Computed values

| compound | space group | case | method | remark | defect formation enthalpy ΔH_f [eV] |
|---|---|---|---|---|---|
| Al4CuInO8 | #216 | Cu_{Al}^0, 56-atom host supercell, chemical potentials taken from the elemental phases | DFT-PBEsol | - | 5.20 |
| Ge3Si7Sn2 | #6 | V_{Si}^0 (site 1 of 7), 24-atom host supercell, chemical potentials taken from the elemental phases | DFT-PBEsol | doubtful | 1.73 |
| Au2KTe2Tl | #164 | V_{Au}^0, 24-atom host supercell, chemical potentials taken from the elemental phases | DFT-HSE06 | doubtful: it includes the strain energy of another functional's geometry | 0.39 |
| AlCuTi6 | #187 | V_{Ti}^0 (site 2 of 2), 24-atom host supercell, chemical potentials taken from the elemental phases | r2SCAN+D3(BJ)-ATM | - | 1.99 |
| CuTi2W | #123 | W_{Ti}^0, 32-atom host supercell, chemical potentials taken from the elemental phases | DFT-PBEsol | - | 0.49 |
| C15 YbFe2 | Fd-3m | neutral Fe-on-Yb antisite, 24-atom cell, Yb-rich | DFT-HSE06 | doubtful: it includes the strain energy of another functional's geometry | -4.02 |
| CuRhZn6 | #25 | V_{Rh}^0, 32-atom host supercell, chemical potentials taken from the elemental phases | PET-OMat-S (machine-learned potential) | - | 1.56 |
| La2O2Zn | #139 | La_{i}^0, 25-atom host supercell, chemical potentials taken from the elemental phases | DFT-HSE06 | doubtful: it includes the strain energy of another functional's geometry | 2.95 |
| I2OTa | - | V_{I}^0 (site 1 of 2) in a sheet, 32-atom host supercell, chemical potentials taken from the elemental phases | DFT-HSE06 | doubtful: it includes the strain energy of another functional's geometry | 2.86 |
| Hf2O6SnSr | #146 | V_{O}^0 (next to 2 Hf and 1 Sn), 30-atom host supercell, chemical potentials taken from the elemental phases | MACE-MPA-0 (machine-learned potential) | - | 5.23 |
| P4Ru6Sc | #187 | V_{Ru}^0 (11-fold site), 33-atom host supercell, chemical potentials taken from the elemental phases | DFT-PBEsol | - | 1.70 |
| Ta3Ti | #123 | V_{Ta}^0 (next to 4 Ta and 4 Ti), 32-atom host supercell, Ti-rich regime | PET-OMAD-S (machine-learned potential) | - | 2.48 |